First-principles data

According to DFT (r2SCAN), the (100) face of sulvanite-type copper vanadium selenide (half a layer of Cu termination above 2 Se) has an empty surface states below conduction bottom of 0.19 eV and a tensile surface stress averaged over directions of 0.1 N/m.